Computed values

scalar-relativistic r²SCAN gives the phosphorus–calcium neutral-atom pair in isolation (lowest electronic state found, relative to the separate atoms) (remark: not checked against measurements) a potential energy of interaction with the atoms 1.6 Å apart of 5.994 eV, a potential energy of interaction with the atoms 1.8 Å apart of 1.741 eV, a potential energy of interaction with the atoms 2 Å apart of -0.356 eV and a potential energy of interaction with the atoms 2.2 Å apart of -1.206 eV. ωB97M-V/SMD//B3LYP-D4 gives the seventh intermediate in the aqueous oxidation of the Si-Sn bond of SiF3-SnH3 (a cluster model of SiGeSn) by HO2⁻ (3 further explicit waters, etchant at 1 mol/L, multistep oxidation; at this point: adduct) a Wiberg bond index (WBI) for the Si-Sn bond to the departing group of 0.83, an IAO partial charge of the central Si of 1.62 e, a charge of the departing Sn atom in the intrinsic atomic orbital basis of 0.36 e and a new-bond Si–O Wiberg index of 0.57. DD-r²SCAN gives interstitial N in β-Ga2O3 (C2/m) (net spin 0 μB at charge +3 and 1 μB at charge +2, in a metastable form at charge +3) (remark: the same atoms are lower as another defect; the host also self-traps holes; such values missed their lab check) an Eem^vert (h⁺ capture, initial q = +2) of 0.11 eV and a vertical optical transition energy for hole ionization at q = +3 of 3.49 eV. r2SCAN gives a Ga atom (bonded to 5 O; 3.93 Å from the defect) at interstitial H (charge +1; as a hydroxyl; nearest metals Ga at 2.4 Å, In at 2.6 Å, Ga at 2.9 Å, In at 3.0 Å and In at 3.2 Å) in a-In-Ga-O (cation ratio In:Ga = 1:1) (remark: not checked against measurements; a learned potential made the glass; without the cell's charged background, about 0.2 eV higher per unit of positive charge; with the core hole its sign may differ) a Ga 1s XPS binding energy shift (initial-state approximation) referenced to the mean of all Ga sites in the defect-free film of -0.27 eV and a defect-induced initial-state shift in the Ga 1s binding energy of the same atom of 0.05 eV. rev-vdW-DF2//r²SCAN+rVV10 gives TiCl4 adsorbed on Si0.5Ge0.5(100)-(2×1), with one H on each dimer atom (coverage 0.82 per nm², intact) (remark: not checked against measurements; one random arrangement of the alloy) an adsorbate binding energy Eb (more negative = stronger binding) of -0.35 eV. RPBE//rev-vdW-DF2 predicts that the SiHI2/MoSi2(112) adsorption system (tetragonal phase, Si-terminated, 16.9 Si/nm² preadsorbed) (1.24 nm² cell) (remark: the same calculation in rev-vdW-DF2 missed its lab check on clean surfaces; the surface itself rearranges; the layer rearranges into a lower form than its reference; the layer has a lower arrangement that the search missed) has a formation energy referenced to gas-phase HI, SiH4 and H2 of -1.54 eV. r²SCAN with HSE06 band edges gives the F interstitial in InN (with chemical potentials relative to the elements of -3.76 eV for F) (remark: an unsure finite-size correction; a lower state may be missing; not checked against measurements) a formation energy in the +1 charge state with the Fermi level at the valence band maximum of 3.27 eV, a formation energy in the -1 charge state with the Fermi level at the valence band maximum of 3.23 eV and a defect formation energy with EF halfway between the VBM and CBM of 2.90 eV. r²SCAN+rVV10 gives monoclinic P21/c ZrO2 with uncompensated V_O on 1.56% of the O sites (clamped to the polar phase's (001) plane at -2% biaxial strain, in its own lowest orientation, Zr32O63 cell) an effective coordination of Zr atoms of 6.5, a mean Zr bond length of 2.122 angstrom, an effective coordination of O atoms of 3.4 and a mean O bond length of 2.122 angstrom. PBEsol ΔSCF on r²SCAN+rVV10 geometries gives an O atom (bonded to C and Ti; accepting an H bond from O; one of 3 alike) of intact adsorbed Ti(OMe)4 on amorphous Al2O3 with 7.2 OH groups/nm² (coverage 0.90 per nm²) (remark: not checked against measurements; one small patch, and a learned potential made the glass; the surface is metastable, as it has a lower form) a core-level O 1s binding-energy shift (relative to O bonded to C and Ti in gaseous Ti(OMe)4) of 0.17 eV. RPBE predicts that L10 TiGa (remark: not checked against measurements) has a (ħω_p,a)² of 25.7 eV² and a square of the intraband plasma energy along the c axis of 17.5 eV². LAK on r²SCAN geometries predicts that a Zn atom (bonded to 3 O; 3.99 Å from the defect) at interstitial H (charge +1; as a hydroxyl; nearest metals Zn at 2.4 Å, Ga at 2.5 Å, In at 2.7 Å, Zn at 2.8 Å and Ga at 3.1 Å) in amorphous oxide with a metal composition of In:Ga:Zn = 2:1:1 (remark: such values missed their lab check; a learned potential made the glass) has a ⁶⁷Zn C_Q of 53.7 MHz. PBE0-D3(BJ) gives the gas-phase reaction AlMe2(NMe2) → AlMe2 + NMe2 (remark: not checked against measurements) a bond dissociation enthalpy (BDE) at 298 K of 376.2 kJ/mol and a ΔrS(298 K, 1 bar) of 187 J/(mol K). PBE0-D3(BJ)/SMD//B3LYP-D4 with 12 explicit outer waters gives the conversion of [LaF(H2O)8]²⁺ to [LaF2(H2O)6]⁺ in water by uptake of one F⁻ ion and loss of 2 H2O (remark: the same calculation in ωB97M-V/SMD missed its lab check; the method's mean absolute error on like measurements is 2.2 log units) a log10 K_assoc at T = 25 °C of 2.1. ωB97M-V without VV10//ωB97X-D3(BJ) gives gaseous Si(vinyl)Cl3 (name: trichloro(vinyl)silane) a permanent dipole moment of 2.10 D. LAK ΔSCF on r²SCAN geometries gives a Zn atom (with a share of the trapped electrons; neighbours O at 1.97 and 2.02 Å; nearest metal In at 2.72 Å; 1.66 Å from the defect) at an O vacancy (charge 0; the missing O was bonded to 1 In, 1 Ga and 1 Zn; nearest metals Zn at 1.7 Å, In at 2.0 Å, Ga at 2.6 Å, Zn at 3.2 Å and Ga at 3.6 Å) in amorphous oxide with a metal composition of In:Ga:Zn = 1:3:2 (remark: not checked against measurements; a learned potential made the glass) a Zn 2p chemical shift in binding energy, referenced to the average of all Zn sites in the defect-free film of -0.02 eV. scalar-relativistic r²SCAN predicts that the scandium–bromine neutral-atom pair in isolation (lowest electronic state found, spin-unrestricted) has a net number of unpaired electrons at 0.6 Å of 0.00, a net number of unpaired electrons at 0.7 Å of 0.00, a net number of unpaired electrons at 0.8 Å of 0.00, a net number of unpaired electrons at 0.9 Å of 0.00, a net number of unpaired electrons at 1 Å of 4 and a net number of unpaired electrons at 1.1 Å of 4. r²SCAN+rVV10 gives the etch step (*Ge)2(*GeH)GeF + HF(g) + HF(g) → (*Ge)2GeF2 + *GeH2 + HF(g) (HF breaking the Ge-Ge dimer bond, with a second HF as the proton's relay) on Ge(100)-2×1 with the dangling bond of every dimer atom saturated by one H (1.28 nm² cell) (remark: not checked against measurements) an E(slab with both reactants co-adsorbed) − E(slab) − ΣE(isolated molecules) of -0.98 eV, a reaction energy ΔEr (free reactants → free products) of -0.67 eV, a reaction energy from separated reactants to adsorbed products of -1.14 eV and a desorption energy E_des of the volatile product of 0.47 eV. r2SCAN predicts that near-interface O vacancy in HfO2/Si(001) (4.2 Å into the amorphous HfO2 from interface 2, the lower (001) face of Si against HfO2, at a site bonded to 3 Hf, Fermi level at the VBM of Si, against O2 molecules) (remark: one site in one model; not checked against measurements) has a formation energy (q = +1) of 6.15 eV and a formation energy (q = 0) of 6.90 eV. r²SCAN-D4//ωB97X-D3(BJ) predicts that the vapor-phase elimination of atomic I from GeF3I to give GeF3 (remark: not checked against measurements) has a bond dissociation energy D_0 of 2.69 eV. r²SCAN+rVV10//rev-vdW-DF2 gives NH3 on the mixed nickel/silicon-terminated NiSi (111) surface (remark: the same calculation in rev-vdW-DF2 missed its lab check on binding energies) an adsorption free energy in the harmonic approximation at 200 °C and 10 Pa of -0.23 eV, an adsorption free energy in the harmonic approximation at 300 °C and 10 Pa of 0.00 eV and an adsorption free energy in the harmonic approximation at 400 °C and 10 Pa of 0.22 eV. DLPNO-CCSD(T)/CBS//B3LYP-D4 plus ωB97M-V/SMD solvation gives Si-Ge bond breaking by HF(aq) in SiGe modeled as a SiH2F-GeH3 cluster (3 further explicit waters, etchant at 1 mol/L, associative path) (remark: this method missed its lab check) a free energy of the product complex with respect to the isolated reactants at 25 °C of -73.4 kJ/mol. r²SCAN+rVV10 predicts that an isolated Co adatom on Co(0001) with 0.25 ML of Al substituted into the surface layer (remark: not checked against measurements; the added element's arrangement is assumed) has a hopping barrier along the easiest diffusion direction of 0.664 eV. HSE06 on r²SCAN geometries predicts that a Ga atom (bonded to 4 O; 3.63 Å from the defect) at interstitial H (charge -1; as H on metal; nearest metals Zn at 1.6 Å, Zn at 1.9 Å, Ga at 2.2 Å, Ga at 3.0 Å and Ga at 3.1 Å) in amorphous Ga-Zn oxide (Ga:Zn = 1:1) (remark: such values missed their lab check; a learned potential made the glass; usually not the lowest form at this charge) has a ⁷¹Ga quadrupole coupling C_Q (eQV_zz/h) of -8.8 MHz. scalar-relativistic r²SCAN gives an isolated pair of neutral Ne and S atoms (lowest electronic state found, spin-unrestricted) a net number of unpaired electrons at 0.1 Å of 2, a net number of unpaired electrons at 0.125 Å of 2, a net number of unpaired electrons at 0.15 Å of 2, a net number of unpaired electrons at 0.2 Å of 2, a net number of unpaired electrons at 0.25 Å of 2 and a net number of unpaired electrons at 0.3 Å of 2.